r2SCAN meta-GGA run on HfPt8 [#139], (1 1 0) face finished: γ_surf = 1.9 J/m^2
r2SCAN meta-GGA run on Zr2MnFe3 [P63/mmc], (10-13) surface finished: γ_surf = 2.2 J/m^2
r2SCAN+rVV10 run on NiSb15Si16Te48 [R3], (0001) surface finished: γ_surf = 0.1 J/m^2
r2SCAN meta-GGA run on MgCdSe2 [P-4m2], (112) surface finished: γ_surf = 0.5 J/m^2
r2SCAN meta-GGA run on lanthanum monogermanide [#62], (0 0 1) face finished: γ_surf = 0.8 J/m^2
r2SCAN+rVV10 run on PbSnS2 [#31], (1 0 1) face finished: γ_surf = 0.5 J/m^2
r2SCAN meta-GGA run on indium arsenate [#63], (1 3 0) face finished: γ_surf = 0.9 J/m^2
r2SCAN meta-GGA run on V5SiC2 [Immm], (121) surface finished: γ_surf = 2.6 J/m^2